Computed values

Crystal; Space group; Functional; Remark; Formation energy from the elements [eV per atom]
AuGaLi2; F-43m, cubic; r2SCAN meta-GGA; doubtful: it includes the strain energy of another functional's geometry; -0.53